{"formula": "Zr5S4", "sg": "I4/m, tetragonal", "xc": "r²SCAN", "remark": "metallic, and in good metals electrons carry most of the heat", "bulk over shear modulus": 4.10, "longitudinal sound speed [km/s]": 4.90, "transverse sound speed [km/s]": 2.10, "mean sound speed [km/s]": 2.37, "Debye temperature [K]": 258, "minimum lattice thermal conductivity [W/(m K)]": 0.67}
{"formula": "Y2TiNi4Ge3", "sg": "P-4m2, tetragonal", "xc": "r²SCAN", "plasma frequency [eV]": 2.98, "rms Fermi velocity [×10⁵ m/s]": 3.25, "resistivity times mean free path [×10⁻¹⁶ Ω m²]": 19.6, "lowest plasma frequency [eV]": 2.55, "highest plasma frequency [eV]": 3.17, "resistivity times mean free path along best axis [×10⁻¹⁶ Ω m²]": 17.2}
{"formula": "Fe4(PO4)3", "sg": "Cc, monoclinic", "xc": "r2SCAN+U", "elastic constant (C11) [GPa]": 166, "elastic constant (C12) [GPa]": 103, "elastic constant (C13) [GPa]": 76.0, "elastic constant (C22) [GPa]": 211, "elastic constant (C23) [GPa]": 93.5, "elastic constant (C33) [GPa]": 192}
{"formula": "Ag7SeF5", "sg": "Cmcm, orthorhombic", "xc": "r²SCAN", "volume [Å³/atom]": 15.3}